r²SCAN ΔSCF on r²SCAN+rVV10 geometries predicts that a surface Y atom (bonded to 5 O; 1.6 Å below the adsorbate-free surface's top heavy atom; one of 2 alike) beside the adsorbed product of the step O-H* + AlMe3 → O-AlMe2* + CH4 on hydroxylated bixbyite Y2O3(111), with 3.1 bridging OH per nm² (coverage 0.52 per nm²) (remark: its lab check passed, but had no case like this; its calibration, in a metal, may not carry over; the product may have lower forms; less sure for a transition metal in a compound) has an Y 3d5/2 core ionization energy (relative to the vacuum level of the surface with no adsorbate, calibrated using one experimental peak) of 160.15 eV.